Computed values

compound & symmetry & case & method & remark & result \\
\hline
a-Al₂O₃ with a surface OH coverage of 7.2 per nm² & - & MoCl5 adsorbed on a full inhibitor layer of (dimethylamino)trimethylsilane (bound by SiMe3(NMe2) + H* → SiC3H9* + C2H7N; 2.7 per nm²), less one molecule per cell,, 1.11 nm² cell, gas at 10 Pa & transition-state theory on HSE06-D3(BJ)//r²SCAN+rVV10 & not checked against measurements; one patch of a glass that a learned potential made; the slab has a lower form; with estimated vibrations & common logarithm of the fraction of sites occupied by the intact molecule at equilibrium at 400 °C, disregarding reactions -1.3 \\
interstitial carbon near the interfaces of SiO₂ on the polar basal faces of 4H-SiC & - & 0.5 Å into the 4H-SiC from interface 1, the Si face, (0001), of 4H-SiC against SiO2, bonded to 2 C + 1 Si at charge +2, bonded to 1 C + 3 Si at charge -2 & HSE06 & one site in one model; this method missed its lab check & vertical (+2 → +1) level relative to the valence band maximum of 4H-SiC 1.41 eV; energy gained by relaxing the defect in charge state +1 from the geometry of charge state +2 0.60 eV; vertical (+1 → +2) level relative to the valence band maximum of 4H-SiC 0.17 eV; energy gained by relaxing the defect in charge state +2 from the geometry of charge state +1 0.64 eV; configuration-coordinate difference ΔQ between the +2 and +1 charge states 1.6 amu^½ Å \\
gaseous Rh(CO)3 & - & name: tricarbonylrhodium & B2GP-PLYP-D3(BJ)//ωB97X-D3(BJ) & not checked against measurements & IP_vert 7.99 eV; adiabatic ionisation energy 7.62 eV; E(neutral) − E(anion) with both at the neutral equilibrium geometry 2.06 eV; adiabatic electron affinity (EA_a) 2.70 eV; VDE of the anion 3.47 eV \\
RhCl₂(a) → RhCl(a) + Cl(a) on the Rh(211) facet & - & - & harmonic transition-state theory on optB88-vdW//rev-vdW-DF2 & the same calculation in rev-vdW-DF2 missed its lab check on barriers & log10 of the forward rate coefficient in s⁻¹ at 200 °C 10.9; log10 of the forward rate coefficient in s⁻¹ at 300 °C 11.2; log10 of the forward rate coefficient in s⁻¹ at 400 °C 11.4; 300 °C reverse rate constant per site at unit coverages, log10(k/s⁻¹) 8.2 \\
fluorinated β-Ga2O3(010), with 2.9 terminal F and 8.7 bridging F per nm² & - & band of the antisymmetric Ga-F stretch of F bonded to two Ga (mixed with the skeletal bend at Ga bonded to two F and three O; 4 modes per cell), 1.4 nm² cell & rev-vdW-DF2 & not checked against measurements & IR intensity per cell from the dynamic dipole normal to the surface 55 km/mol \\
wurtzite-type Al₀.₆₇Sc₀.₃₃N with yttrium substituted on 16.7% of the cation sites & - & (0001) film at 0% biaxial strain, one quasi-random Al24Sc16Y8N48 cell & r²SCAN & the same calculation in r2SCAN+rVV10 missed its lab check & ε∞ (E ⊥ c) 5.38; high-frequency dielectric constant parallel to the c axis 5.57 \\
amorphous Ga-Zn oxide (Ga:Zn = 1:1) & - & O atom (bonded to 2 Ga and 1 Zn at 1.84 to 1.98 Å), defect-free, quenched sample 1 & r²SCAN with semicore states & such values missed their lab check; a learned potential made the glass & ¹⁷O quadrupole coupling constant (C_Q) 5.74 MHz \\
CNHC adsorbed on the Ni (111) facet & - & - & rev-vdW-DF2 & - & d_min(C–Ni), adsorbate C to surface Ni 1.83 angstrom; d_min(N–Ni), adsorbate N to surface Ni 2.19 angstrom; C–N bond length in the adsorbate 1.41 angstrom; N–H bond length in the adsorbate 1.03 angstrom \\
OH-terminated m-ZrO₂(-111) (4.5 bridging OH nm⁻²) & - & Cl atom (in Cl3Si; bonded to Si) of the adsorbed product of the step O-H* + SiCl4 → O-SiCl3* + HCl, coverage 0.75 per nm² & PBEsol ΔSCF on r²SCAN+rVV10 geometries & not checked against measurements; the product may have lower forms & Cl 2p3/2 XPS chemical shift referenced to the Cl atom bonded to Si in the free SiCl₄ molecule -1.69 eV \\
gaseous Zr(OMe)2 & - & name: dimethoxozirconium & CCSD(T)//ωB97X-D3(BJ) & not checked against measurements & VDE of the anion 0.80 eV \\
aq. reaction producing CH₃COOH + SiF₂(OH)(OSiH₃) from CH₃C(O)OOH + SiF₂(OH)(SiH₃) & - & undissociated molecules at 1 mol/L in pure water, no explicit solvent & ωB97M-V/SMD//B3LYP-D4 & checked against only a few measurements & ΔG at 25 °C -541.5 kJ mol⁻¹; Δ_rE (electronic) -551.9 kJ mol⁻¹ \\
F-atom loss on electron ionization of gaseous WSF₃ (products: WSF₂⁺ + F + 2 e⁻) & - & - & r²SCAN-D4//ωB97X-D3(BJ) & not checked against measurements & thermochemical threshold E_th(0 K) 13.75 eV \\
a 4-atom Sn cluster on TiN(111), with a full layer of NH in the places of the next N & - & lowest form found, unreacted with the surface & r²SCAN+rVV10 & this method missed its lab check; a lower flat form between the capping groups may have been missed; an idealized termination & average adatom–adatom binding energy per atom of the cluster, isolated-adatom reference (positive = attractive) 0.12 eV; ΔE for detaching one adatom to infinite separation on the surface 1.15 eV; binding energy per atom relative to free atoms (positive = bound) 2.59 eV; dissociation energy into adsorbed 2-atom and 2-atom clusters 1.59 eV \\
amorphous InGaZnO4 & - & O atom (bonded to 1 Ga and 3 Zn; 3.45 Å from the defect) at interstitial H (charge +1; as a hydroxyl; nearest metals Ga at 2.5 Å, Zn at 2.5 Å, Zn at 2.5 Å, Zn at 2.6 Å and Ga at 3.0 Å) & r²SCAN & not checked against measurements; a learned potential made the glass; without the cell's charged background, about 0.2 eV higher per unit of positive charge; with the core hole its sign may differ & initial-state ΔBE(O 1s) vs. the O mean in the defect-free film 0.20 eV; defect-induced initial-state shift in the O 1s binding energy of the same atom 0.14 eV \\
SiH₂Cl surface species on an WSi₂(112) slab (tetragonal, Si-terminated) & - & - & r²SCAN+rVV10//rev-vdW-DF2 & the same calculation in rev-vdW-DF2 missed its lab check & formation energy w.r.t. SiH₄(g) + HCl(g) + H₂(g) -1.80 eV \\
bare Mo(110) slab & - & reaction Mo(NMe2)4 → C8H23MoN4* + H* (by C-H scission; Mo(NMe2)4 = tetrakis(dimethylamido)molybdenum), 1.12 nm² cell & rev-vdW-DF2//r²SCAN+rVV10 & r2SCAN+rVV10 missed its lab check on barriers; other bonds change too; the adsorbed molecule has a nearly broken bond & transition-state energy relative to the adsorbed state 0.35 eV \\
Si(001)-(2×1), bare except at the reaction site & - & reaction PHC(CH3)3* → PC(CH3)3* + H* (decomposition of an adsorbed fragment; the group's H moves to a surface Si atom that is three or more bonds from its site, and its P atom bonds to a surface Si atom that is two bonds from its site) at the two atoms of one dimer (Si-PHC(CH3)3 and Si-H), 2.36 nm² cell & RPBE//r²SCAN+rVV10 & r2SCAN+rVV10 missed its lab check on barriers & energy barrier 0.73 eV; reverse activation barrier E_a(rev) 1.02 eV \\
amorphous In-Ga-Zn-O (In:Ga:Zn = 3:1:2) & - & O atom (bonded to 3 In and 1 Zn; 3.32 Å from the defect) at interstitial H (charge -1; as H on metal; nearest metals In at 1.7 Å, Ga at 2.9 Å, In at 3.0 Å, In at 3.4 Å and In at 3.4 Å) & HSE06 on r²SCAN geometries & such values missed their lab check; a learned potential made the glass; usually not the lowest form at this charge & ¹⁷O quadrupole coupling constant (C_Q) 2.33 MHz \\
Nb- and N-doped o-HfO₂ (Pca2₁), Nb on 3.12% of cation sites and N on 1.56% of anion sites & - & stress-free, one quasi-random Hf31NbO63N cell, uniform polarization reversal through the tetragonal structure & r²SCAN+rVV10 & - & transition-state volume per cation 33.22 Å^3; calculated band gap E_g (at the transition state) 3.88 eV \\
hafnium germanide (Hf₅Ge₃) & No. 193 & r2SCAN structure & LAK & - & ⟨v_F⟩ 4.61 ×10⁵ m/s \\
reactant complex (RC) for the ligand-exchange reaction Ga(CH₃)₃ + Al(CH₃)₂Cl → Ga(CH₃)₂Cl + Al(CH₃)₃ in the gas phase & - & singlet & ωB97X-D3(BJ) & - & Al–C separation for the bond created by the reaction 2.09 angstrom; aluminum-carbon bond order from Mayer analysis for the bond that the reaction forms 0.65 \\
A-lanthanum(III) oxide & - & Sc atom occupying a La lattice site, in its lowest form at each charge & DD-r²SCAN & not checked against measurements & relaxation volume ΔV_rel of the 0 charge state -5.6 Å^3; strain derivative of the formation energy in charge state 0 under tensile biaxial strain in the (001) plane 133 meV/%; dE_f/dε (uniaxial stress ∥ [100], tensile ε > 0, q = 0) 26 meV/% \\
gas-phase reaction AlMe2(OMe) → AlMe(OMe) + Me & - & - & a collision-limit estimate on r²SCAN-D4//PBE0-D3(BJ) & not checked against measurements & log10 of an upper bound on the high-pressure rate constant in s⁻¹ at 200 °C -17.3; log10 of an upper bound on the high-pressure rate constant in s⁻¹ at 300 °C -11.2; log10 of an upper bound on the high-pressure rate constant in s⁻¹ at 400 °C -6.9 \\
near-interface oxygen vacancy in a-SiO₂/a-InGaZnO₄, structural model 2 & - & 0.5 Å into the amorphous InGaZnO4 from interface 1, at a site bonded to 1 In + 1 Si + 1 Zn & TASK & one site in one model; includes a wider rearrangement of the stack; not converged with the cell's size; a lower structure may be missing; the same calculation in HSE06 missed its lab check & U_eff (q = +1) -0.56 eV \\
wurtzite Al0.67Sc0.33N with O on 12.5% of the anion sites and compensating vacancies on 4.17% of the cation sites & - & stress-free, one quasi-random Al30Sc16N42O6 cell, single domain & r²SCAN+rVV10 & not checked against measurements & e33 2.47 C/m²; e31 -0.63 C/m²; e15 -0.22 C/m²; piezoelectric stress constant e31,f of a clamped thin film -2.17 C/m² \\
monoclinic hafnium dioxide & No. 14 & Si atom occupying a Hf lattice site complexed with Cu at an interstitial site, in its lowest form at each charge & HSE06 & not checked against measurements & change in defect formation energy at -1.5% volumetric strain under hydrostatic deformation, charge state +3, Fermi level at the VBM 37 meV; change in defect formation energy at +1.5% volumetric strain under hydrostatic deformation, charge state +3, Fermi level at the VBM -85 meV; change in defect formation energy at -2% biaxial strain in the (001) plane for charge state +3, with the Fermi level at the VBM -396 meV; change in defect formation energy at +2% biaxial strain in the (001) plane for charge state +3, with the Fermi level at the VBM 91 meV; ΔE_f (q = +3, E_F = E_VBM) at -1% strain under uniaxial stress along [100] -73 meV; ΔE_f (q = +3, E_F = E_VBM) at +1% strain under uniaxial stress along [100] 66 meV \\
In dangling bond (backed by two As and one O) with Si in place of the In near the interface of HfO2 on In-terminated InAs(001) & - & 0.2 Å into the InAs from interface 1, the upper cation-terminated (001) face of InAs against HfO2 & TASK & one site in one model; one charge is only metastable; the same calculation in HSE06 missed its lab check & defect transition level (+1/0) above E_V of InAs 1.07 eV \\
amorphous indium gallium oxide with an atomic In:Ga ratio of 2:1 & - & O atom (bonded to 3 In and 1 Ga; to 4 In without the defect; 3.58 Å from the defect) at interstitial H (charge +1; as a hydroxyl; nearest metals Ga at 2.5 Å, Ga at 2.6 Å, In at 2.7 Å, In at 2.8 Å and In at 2.9 Å) & HSE06 on r²SCAN geometries & such values missed their lab check; a learned potential made the glass & ¹⁷O quadrupole coupling constant (C_Q) -2.25 MHz \\
gas-phase reaction Al(CH3CH(CH3)O)I2 → Al(CH3CH(CH3)O)I + I & - & - & RPBE//PBE0-D3(BJ) & not checked against measurements & ΔH_r(T = 298 K) 291.6 kJ mol⁻¹ \\
gas-phase reaction GeMe3(OH) → GeMe2(OH) + Me & - & - & a collision-limit estimate on CCSD(T)//PBE0-D3(BJ) & not checked against measurements & log10 of an upper bound on the high-pressure rate constant in s⁻¹ at 200 °C -18.8; log10 of an upper bound on the high-pressure rate constant in s⁻¹ at 300 °C -12.3; log10 of an upper bound on the high-pressure rate constant in s⁻¹ at 400 °C -7.7 \\
pair of neutral Cd and Te atoms in vacuum & - & lowest electronic state found, relative to the separate atoms & scalar-relativistic ωB97M-V & not checked against measurements & pair potential V(r) at r = 0.35 Å 9256.9 eV; pair potential V(r) at r = 0.4 Å 6438.6 eV; pair potential V(r) at r = 0.45 Å 4678.7 eV; pair potential V(r) at r = 0.5 Å 3481.3 eV; pair potential V(r) at r = 0.6 Å 1978.9 eV; pair potential V(r) at r = 0.7 Å 1150.4 eV \\
amorphous SiO2 & - & one NO molecule, at one cell's bottleneck, in a ring of 8 Si and 8 O atoms, centred 2.04 Å from the nearest atom of the undisturbed glass, closest contact N to O 2.47 Å, at the transition state & r²SCAN+rVV10 & a learned potential made the glass; the search can miss sites where the gas takes an electron or reacts & highest harmonic normal-mode frequency of the gas species with the glass network fixed 1960 cm^-1; 2nd highest harmonic normal-mode frequency of the gas species with the glass network fixed 270 cm^-1; 3rd largest harmonic wavenumber of the guest species with the host immobilized 230 cm^-1; 4th highest harmonic frequency of the guest (host atoms fixed) 180 cm^-1; 5th highest harmonic frequency of the guest (host atoms fixed) 120 cm^-1 \\